Simulation summary

1. monoclinic Fe$_2$Co$_3$Pd$_2$ in C2/m, #12: LDA electronic density of states near the Fermi level (within about 0.4 eV) 1.141 states/eV per atom, DOS spin polarization near E$_F$ -49.01 %, maximum site-projected spin moment 2.632 Bohr magnetons
2. orthorhombic La$_4$Ni$_3$Sb$_8$ in Fmm2, #42, neutral antimony vacancy defect (Vac$_\text{Sb}$) (site 2 of 3), 30 atoms/cell: BEEF-vdW electronic density of states near the Fermi level (within about 0.4 eV) 0.584 states/eV per atom
3. Au7Ag2 in P-31m: SevenNet-l3i5 (machine-learned potential) (remark: without LO-TO splitting) highest optical phonon frequency at Γ 127 1/cm
4. monoclinic HgZn$_2$CdS$_4$ in Pm, #6: PBEsol+D3 electron effective mass 0.10 m_e
5. IrPd2Sn4 in R-3m: GGA-PBEsol formation enthalpy -0.39 eV/atom
6. monoclinic ordered Sn$_{0.3125}$Ge$_{0.6875}$ in Pm, #6: r²SCAN unit-cell edge length a 7.313 Å, length of lattice vector b 4.213 Å, c-axis length 13.82 Å
7. tetragonal PtPd$_5$As in P4/mmm, #123: GGA-PBEsol mean atomic volume 15.3 Å3/atom
8. trigonal LiRhSe$_2$ in P-3m1, #164: rVV10 onset of the high-absorption region (α ≥ 10/μm) 0.803 eV, reflectivity R(λ = 589 nm) 49.88 %, extinction coefficient k at 589 nm 2.750, refractive index at 193 nm 1.498
9. tetragonal Ni$_5$CuAl$_4$ in P4/mmm, #123: LDA calculated bandgap energy 0.00 eV
10. CdHgTe2 in P3m1, (11-20) surface, 6.9 Å film: PET-OMat-S (machine-learned potential) γ$_{surf}$ 0.13 J/m^2
11. tetragonal In$_3$PAsSb in P-4m2, #115, neutral phosphorus-on-arsenic antisite (P$_\text{As}$), 24-atom cell, chemical potentials of the pure elements: GGA-PBEsol defect formation energy 0.04 eV
12. tetragonal CrPt$_5$As in P4/mmm, #123: r²SCAN electronic density of states near the Fermi level (within about 0.4 eV) 0.700 states/eV per atom, DOS spin polarization near E$_F$ 62.79 %, maximum site-projected spin moment 3.392 Bohr magnetons
13. monoclinic NbMoS$_3$Se in Cm, #8, bismuth on the selenium site (Bi$_\text{Se}$) (next to 3 Mo), 1/6 substitution: rVV10 ΔE$_{sub}$ 1.77 eV
14. tetragonal Ta$_2$Cr in I4/mmm, #139, (001) slab, 19.3-Å-thick slab: r²SCAN electronic density of states near the Fermi level (within about 0.2 eV) 0.855 states/eV per atom
15. orthorhombic Hf$_3$CoGe$_2$ in Pnma, #62: r²SCAN+rVV10 electronic density of states near the Fermi level (within about 0.4 eV) 0.570 states/eV per atom
16. orthorhombic PbTe in Cmcm, #63, chlorine on the tellurium site (Cl$_\text{Te}$), 1/16 substitution: vdW-DF-cx calculated energy separation between the highest filled and lowest empty states 0.000 eV
17. trigonal Hf$_3$Zr$_3$VBi$_2$ in P31m, #157, tantalum on the zirconium site (Ta$_\text{Zr}$), 1/9 substitution: mBEEF (remark: doubtful: it includes the strain energy of another functional's geometry) ΔE$_{sub}$ 1.48 eV
18. PdAu6In2 in C2/m: r²SCAN unit-cell edge length a 9.659 Å, length of lattice vector b 4.159 Å, c-axis length 8.654 Å, density ρ 15.65 g/cm3, average nearest-neighbor distance ⟨d$_{NN}$⟩ 2.856 Å, ∠(a, c) of the conventional cell 112.1 deg
19. orthorhombic Ca$_2$Pd$_2$Ag in Immm, #71, (100) slab, 8.9-Å-thick slab: r²SCAN electronic density of states near the Fermi level (within about 0.2 eV) 0.298 states/eV per atom
20. monoclinic Gd$_6$AsO$_8$ in Cm, #8, dopants far apart: PET-OMat-S (machine-learned potential) (remark: doubtful: the cells may differ in a second way, such as a distortion that only some of them made, so their differences needn't come from the stated change) energy of the pair relative to the two isolated defects -3.964 eV
21. Sn2AsTe in R-3m: r²SCAN calculated bandgap energy 0.00 eV
22. rhombohedral La$_6$ZrO$_{12}$ in R-3, #148, neutral oxygen vacancy defect (Vac$_\text{O}$) (next to 1 Zr), 38-atom cell, chemical potentials of the pure elements: GGA-PBEsol defect formation energy -0.22 eV
23. monoclinic SrSnS$_2$ in P2$_1$/m, #11, (010) slab, 6.2-Å-thick slab: EV93 conduction band minimum below the vacuum level 3.25 eV
24. orthorhombic ordered In$_{0.5}$Ga$_{0.5}$Se in Pmma, #51: HSE06+D3(BJ) calculated largest energy gap near the Fermi level 1.467 eV, calculated energy separation between the highest filled and lowest empty states 1.467 eV